orthorhombic Sr3Mg4Ag4 (space group Immm)
functional: r²SCAN
ε_2^inter(3 eV): 4.1
ε_2^inter(5 eV): 2.0

hexagonal Sc2PdAl3 (space group P6_3/mmc)
functional: r²SCAN
hyperbolic spectral bandwidth Δ(ħω): 0.00 eV
average interband contribution to Im(ε) in the 800–2500 nm range: 40

Ti4TaMn5 (space group P4/mmm)
functional: r2SCAN with spin–orbit coupling
anisotropy constant K: -0.52 MJ/m³
magnetocrystalline anisotropy (MCA): -0.15 meV per magnetic atom
spin magnetization μ₀M: 0.32 T

orthorhombic InGaP2S8 (space group P222)
functional: r2SCAN+rVV10
V_zz at the In nucleus: -9.73 ×10²¹ V/m²
η_Q(In): 0.25
magnitude of the In quadrupole coupling constant: 182 MHz
max. NQR freq. (In): 30.1 MHz
V_zz at the Ga nucleus: -3.41 ×10²¹ V/m²
η_Q(Ga): 0.92

orthorhombic Pd8GaTe2 (space group Immm)
functional: r²SCAN
reflectance at 450 nm: 49 %
reflectance at 550 nm: 59 %
reflectance at 633 nm: 59 %
reflectance at 650 nm: 59 %

AlVO3 (space group P-1)
functional: GW (G0W0 from r2SCAN)
theoretical min. direct gap: 1.61 eV
theoretical band gap with SOC: 1.59 eV
Z_VBM: 0.65
renormalisation factor Z at the conduction-band minimum: 0.66

tetragonal Sr2IrZn3Ge4 (space group P-4m2)
functional: r²SCAN
average atomic basin volume of strontium from Bader analysis: 18.4 Å^3
average atomic basin volume of iridium from Bader analysis: 24.8 Å^3
average atomic basin volume of zinc from Bader analysis: 16.3 Å^3
average atomic basin volume of germanium from Bader analysis: 21.8 Å^3

Sn2O(CN2) (space group Pccn)
functional: r²SCAN
Pugh's ductility index (B/G): 1.32
longitudinal elastic wave velocity (v_l): 3.31 km/s
transverse speed of sound: 2.03 km/s
average sound speed v_avg: 2.25 km/s
Debye temperature: 260 K
theoretical minimum κ_L: 0.62 W m-1 K-1

Li2MnV(P2O7)2 (space group P1)
functional: r2SCAN+U
μ_0M_s: 0.27 T

monoclinic ScTi5Ga6 (space group C2/m)
functional: r²SCAN
V_zz at the Sc nucleus: 0.78 ×10²¹ V/m²
η_Q(Sc): 0.03
magnitude of the Sc quadrupole coupling constant: 4.16 MHz
max. NQR freq. (Sc): 0.892 MHz

monoclinic KCuIrBr6 (space group C2)
functional: r2SCAN+rVV10
first-neighbor distance r(Cu–Br): 2.48 Å
first-neighbor distance r(Ir–Br): 2.48 Å
first-neighbor distance r(K–Br): 3.20 Å

monoclinic Pb3CuGe5O14 (space group C2/c)
functional: r²SCAN
μ_0M_s: 0.037 T

tetragonal Fe2Rh3 (space group I4/mmm)
functional: r²SCAN
hyperbolic spectral bandwidth Δ(ħω): 0.00 eV
average interband contribution to Im(ε) in the 800–2500 nm range: 38

Ba14Rh3Au6 (space group Cm)
functional: r²SCAN
first-neighbor distance r(Ba–Rh): 2.85 Å
first-neighbor distance r(Ba–Au): 3.17 Å

monoclinic C7H8O2S2 (space group P2_1/c)
functional: HSE
theoretical bandgap: 3.52 eV

orthorhombic AcSi3N5 (space group P2_12_12_1)
functional: r²SCAN
ΔE_f: -1.47 eV/atom

TaV5W4 (space group P4/mmm)
functional: r²SCAN
avg. Bader charge (Ta): -0.15 e
avg. Bader charge (V): 0.65 e
avg. Bader charge (W): -0.78 e

trigonal LiGaUBr6 (space group P-31c)
functional: r2SCAN+U
opposite-spin valence band edge below the VBM: 0.03 eV
opposite-spin conduction band edge above the CBM: 1.09 eV

tetragonal Ti2WZn (space group P4/mmm)
functional: r²SCAN
λ_dip (reflectance): 550 nm
R at the reflectance dip: 50 %

tetragonal SrSc2Pt2 (space group I4/mmm)
functional: r²SCAN
average atomic basin volume of strontium from Bader analysis: 19.8 Å^3
average atomic basin volume of scandium from Bader analysis: 12.3 Å^3
average atomic basin volume of platinum from Bader analysis: 36.0 Å^3

Y2Co5Si4 (space group Fmmm)
functional: r²SCAN
theoretical density: 6.17 g/cc

monoclinic Rb2SrCd2S4 (space group C2/m)
functional: HSE
theoretical bandgap: 2.74 eV

tetragonal Pd5AuTe (space group P4/mmm)
functional: r²SCAN
real part of the dielectric function at 633 nm: -7.6
imaginary permittivity ε″ at 633 nm: 20

cubic InGa7As8 (space group F-43m)
functional: r2SCAN with spin–orbit coupling
SO split-off energy: 0.33 eV
valence-band spin splitting: 0.00 meV
CB spin splitting: 0.00 meV